- monoclinic Pt2Cu3 (Pm, monoclinic), neutral vacancy on the copper sublattice (site 5 of 6), Cu-rich environment, 30 atoms per supercell: DFT (PBEsol) formation enthalpy 1.5 eV